{"formula": "Pb₂SeTe", "sg": "R3m, rhombohedral", "xc": "PET-OMAD-S (machine-learned potential)", "mean atomic volume [Å³/atom]": 31.4}
{"formula": "Li₂SrSe₂", "sg": "P3̄m1, trigonal", "xc": "PBEsol", "mean atomic volume [Å³/atom]": 22.5}